Cd2Zn3S2Te3 [Cm], In_Cd center (next to 4 Te), 1 in every 6 substituted by r²SCAN+D3(BJ)-ATM (remark: doubtful: the moment doesn't fit the electron count, so bands are partly filled on this k-mesh) => total magnetization of the cell 0.778 μB, largest atomic spin magnetic moment 0.156 μB
SrAu2Zn2 [I4/mmm], (100) surface, 8.4 Å film by PBEsol+D3(BJ) (remark: doubtful) => DOS within ~0.2 eV of E_F 0.421 states/eV per atom
Nb3S4 [P63/m], Zr_Nb center, 1 in every 12 substituted by HISS => DOS within ~0.4 eV of E_F 0.169 states/eV per atom
AgAl [P21/m], (001) surface, 13.3 Å film by r²SCAN+D3(BJ)-ATM+SOC (remark: doubtful: it includes the strain energy of another functional's geometry) => specific surface energy 1.19 J/m2
WTi2C2Si [P3m1], Zr_Ti center (site 3 of 4), 1 in every 16 substituted by DFT (PBEsol) (remark: doubtful: the cells may differ in a second way, such as a distortion that only some of them made, so their differences needn't come from the stated change) => ΔE_sub 0.34 eV
CaAuZn2, (010) film, about 10 Å thick (on the ordered crystal's own axes) by DFT (r2SCAN) => vacuum work function 2.85 eV
MgZnSe2 [I-42d], Sb substituting for Mg, 1 in 8 by DFT (PBEsol) => ΔE_sub 4.04 eV
TiMoCu [P4/nmm] by EAM (force field) => lowest q = 0 optical phonon frequency ν_opt (minus sign if imaginary) 107.2 1/cm
ZrNbTi6Si8 [P2/m], neutral Ti vacancy (site 4 of 4), 32-atom cell by PBEsol+DMFT => largest long-lived d-shell local moment in the paramagnetic state 0.214 μB, max. instantaneous d moment 1.726 μB
Mn5Si3-type Y5Si3, Ir_Si center, 1 in every 12 substituted by OFR2 (remark: doubtful: it includes the strain energy of another functional's geometry) => ΔE_sub 0.43 eV
In3GaAs4 [P3m1], (11-20) surface, 6.3 Å film by r²SCAN+D4 => specific surface energy 0.63 J/m2
Ca2IrCuN [P4/mmm], Sn_Ir center, 1 in every 6 substituted by SevenNet-l3i5 (machine-learned potential) => ΔE_sub 0.37 eV
ZrVSe4 [P2/m], As_Se center (next to 1 V and 2 Zr), doped with 6.25% arsenic by r²SCAN+D3(BJ) => DOS within ~0.4 eV of E_F 0.449 states/eV per atom, electron spin polarization in an energy window around E_F 57.15 %, total magnetization of the cell 4.019 μB, largest atomic spin magnetic moment 1.497 μB
CrTiSiN [R3m] by DFT (r2SCAN) => DOS within ~0.2 eV of E_F 0.547 states/eV per atom, mean Fermi speed 3.440 10⁵ m/s, electron spin polarization in an energy window around E_F -6.59 %, largest atomic spin magnetic moment 2.042 μB
Cs2CaSe2 [Ibam] by DFT (PBEsol) => hole effective mass m_h* harmonically averaged over directions 1.042 m₀, arithmetic mean of the Voigt and Reuss shear moduli 5.38 GPa, isotropic Young's modulus in the Voigt–Reuss–Hill (VRH) scheme 14.65 GPa, Voigt-Reuss-Hill Poisson ratio ν_VRH 0.361, longitudinal wave velocity of the polycrystalline aggregate 2.547 km s⁻¹
In3Al2As4Sb [Imm2] by DFT (LDA) (remark: doubtful: it includes the strain energy of another functional's geometry) => ΔH_f -0.24 eV atom⁻¹